First-principles data

hexagonal wurtzite ZnO ((0001) film at -3% biaxial strain) was studied in r2SCAN (remark: not checked against measurements), where its electromechanical coupling kt² equals 3.8 %.